Calculated properties

the reaction Ir(cod)(Cp)* + O* → Ir(cyclo[CCHCHCHCH])(cod)* + OH* on Ir(211) (cod: 1,5-cyclooctadiene) was studied in harmonic transition-state theory on optB88-vdW//rev-vdW-DF2 (remark: the same calculation in rev-vdW-DF2 missed its lab check on barriers; an adsorbate's ring lies on the surface, and has nearly left its metal; the barrier may be far too high, as the path may not begin at the reactant's lowest pose), where its log10 of the forward rate constant in s⁻¹ (200 °C, per site at unit coverages) equals -3.0, its log10 of the forward rate constant in s⁻¹ (300 °C, per site at unit coverages) equals -0.3, its log10 of the forward rate constant in s⁻¹ (400 °C, per site at unit coverages) equals 1.6 and its log10 of the backward rate constant in s⁻¹ (300 °C, per site at unit coverages) equals -10.2.

Within harmonic transition-state theory on RPBE//rev-vdW-DF2, H abstraction from N2H4* to give NH2NH* and H* on Ru(10-15) bearing 1.8 PhEt per nm² (1.69 nm² cell, PhEt: ethylbenzene) is found to have a log10 of the forward rate constant in s⁻¹ (200 °C) of 7.8, a log10 of the forward rate constant in s⁻¹ (300 °C) of 8.8, a log10 of the forward rate constant in s⁻¹ (400 °C) of 9.5 and a log10 of the backward rate constant in s⁻¹ (300 °C, per site at unit coverages) of 4.5.

Within harmonic transition-state theory on optB88-vdW//rev-vdW-DF2, the reaction vtms* → Si(CH3)3* + CH2CH* on Al/Cu-terminated θ-CuAl2(101) (vtms: vinyltrimethylsilane, SiC5H12) (remark: the same calculation in rev-vdW-DF2 missed its lab check on barriers; the surface itself rearranges) is found to have a log10 of the forward rate constant in s⁻¹ (200 °C) of -1.8, a log10 of the forward rate constant in s⁻¹ (300 °C) of 0.6, a log10 of the forward rate constant in s⁻¹ (400 °C) of 2.3, a log10 of the backward rate constant in s⁻¹ (300 °C, per site at unit coverages) of 1.5 and a log10 of the reaction probability per collision from the gas (300 °C) of -9.1.

Within harmonic transition-state theory on optB88-vdW//rev-vdW-DF2, loss of one F atom from adsorbed Al(CH3)2F to the surface, forming Al(CH3)2* and F*, on Al-terminated Ni2Al3(10-11) (remark: the same calculation in rev-vdW-DF2 missed its lab check on barriers) is found to have a log10 of the forward rate constant in s⁻¹ (200 °C) of 7.3, a log10 of the forward rate constant in s⁻¹ (300 °C) of 8.3, a log10 of the forward rate constant in s⁻¹ (400 °C) of 9.0, a log10 of the backward rate constant in s⁻¹ (300 °C, per site at unit coverages) of 10.9 and a log10 of the reaction probability per collision from the gas (300 °C) of 0.0.

Within harmonic transition-state theory on rev-vdW-DF2, Cl–H bond cleavage in adsorbed HCl on Ni(111), leaving Cl* and H* (remark: this method missed its lab check on barriers; the path may rise further; only an estimate, as no saddle converged) is found to have a log10 of the forward rate constant in s⁻¹ (200 °C) of 12.3, a log10 of the forward rate constant in s⁻¹ (300 °C) of 12.5, a log10 of the forward rate constant in s⁻¹ (400 °C) of 12.6, a log10 of the backward rate constant in s⁻¹ (300 °C, per site at unit coverages) of -0.1 and a log10 of the reaction probability per collision from the gas (300 °C) of -0.1.

Within harmonic transition-state theory on optB88-vdW//rev-vdW-DF2, the transfer of one hydrogen atom from SiH3N(CH3)2* to the surface, leaving SiH2N(CH3)2*, on CoSi(100) (Co/Si-terminated, 3.4 preadsorbed CH2CHCH2/nm²) (periodic surface cell of 1.17 square nanometres) (remark: the same calculation in rev-vdW-DF2 missed its lab check on clean surfaces' barriers; an adsorbed state may be short-lived; it may split as it lands; the barrier may be too high, as the path starts above the reactants' lowest state; the layer rearranges into a higher form than its reference, and a lower one may exist; may be too fast, as any rise to the separated fragments isn't counted) is found to have a log10 of the forward rate constant in s⁻¹ (200 °C) of 8.1, a log10 of the forward rate constant in s⁻¹ (300 °C) of 8.9 and a log10 of the forward rate constant in s⁻¹ (400 °C) of 9.4.

the loss of one O atom from adsorbed MoO2Br2 to the Mo(321) surface, leaving MoOBr2* and O*, at an oxygen precoverage of 10.8 atoms per nm² (periodic surface cell of 1.11 square nanometres) was studied in harmonic transition-state theory on RPBE//rev-vdW-DF2 (remark: the layer rearranges into a higher form than its reference, and a lower one may exist; the barrier may be too high, as the path starts above the reactants' lowest state; the saddle has no imaginary mode on a rigid slab; the surface itself rearranges; may be too fast, as any rise to the separated fragments isn't counted), where its log10 of the forward rate constant in s⁻¹ (200 °C) equals 3.2, its log10 of the forward rate constant in s⁻¹ (300 °C) equals 4.8 and its log10 of the forward rate constant in s⁻¹ (400 °C) equals 5.9.

the reaction RhO(EtCp)* → RhO* + (EtCp)* on Rh(100) was studied in harmonic transition-state theory on r2SCAN+rVV10//rev-vdW-DF2 (remark: the same calculation in rev-vdW-DF2 missed its lab check on barriers; a bond is so stretched that an adsorbate may be little more than its pieces; further bonds break past the saddle), where its log10 of the forward rate constant in s⁻¹ (200 °C) equals 6.6, its log10 of the forward rate constant in s⁻¹ (300 °C) equals 7.6 and its log10 of the forward rate constant in s⁻¹ (400 °C) equals 8.3.

Within harmonic transition-state theory on RPBE//rev-vdW-DF2, Si3H8* → SiH3SiHSiH3* + H* on Ni/Si-terminated NiSi(111) with 1.3 iPr-amd per nm² (1.54 nm² cell, iPr-amd: N,N'-diisopropylacetamidinate) (remark: an adsorbed state may be short-lived; only a state on top of the layer, and a chemisorbed one may have been missed; it may split as it lands; a lower path, on which other bonds change too, may exist; the reactant is unbound in this method, so this means little) is found to have a log10 of the forward rate constant in s⁻¹ (200 °C) of 0.0, a log10 of the forward rate constant in s⁻¹ (300 °C) of 2.0 and a log10 of the forward rate constant in s⁻¹ (400 °C) of 3.4.

the reaction Ru(dmbd)(CO)3* → Ru(CH3C(CH2)C(CH2)CH2)(CO)3* + H* on Al-terminated RuAl(100) precovered with 14.9 Al per nm² (1.61 nm² cell, dmbd: 2,3-dimethylbutadiene) was studied in harmonic transition-state theory on r2SCAN+rVV10//rev-vdW-DF2 (remark: the same calculation in rev-vdW-DF2 missed its lab check on clean surfaces' barriers; the surface itself rearranges; an adsorbed state may be short-lived; the barrier may be far too high, as the path may not begin at the reactant's lowest pose; the layer is metastable; DFT didn't follow the whole path; may be too fast, as any rise to the separated fragments isn't counted), where its log10 of the forward rate constant in s⁻¹ (200 °C) equals -1.7, its log10 of the forward rate constant in s⁻¹ (300 °C) equals 0.8 and its log10 of the forward rate constant in s⁻¹ (400 °C) equals 2.6.

Within harmonic transition-state theory on RPBE//rev-vdW-DF2, the reaction Mo(N(CH3)2)2* → Mo(N(CH3)2)* + N(CH3)2* on Mo/Si-terminated tetragonal MoSi2(110) is found to have a log10 of the forward rate constant in s⁻¹ (200 °C) of -3.3, a log10 of the forward rate constant in s⁻¹ (300 °C) of -0.5, a log10 of the forward rate constant in s⁻¹ (400 °C) of 1.5 and a log10 of the backward rate constant in s⁻¹ (300 °C, per site at unit coverages) of 1.1.

the reaction CH2CH* → CH2C* + H* on Si-terminated HfSi(210) (axes b < c < a) was studied in harmonic transition-state theory on rev-vdW-DF2 (remark: this method missed its lab check on barriers), where its log10 of the forward rate constant in s⁻¹ (200 °C) equals 5.3, its log10 of the forward rate constant in s⁻¹ (300 °C) equals 6.7, its log10 of the forward rate constant in s⁻¹ (400 °C) equals 7.7 and its log10 of the backward rate constant in s⁻¹ (300 °C, per site at unit coverages) equals 7.7.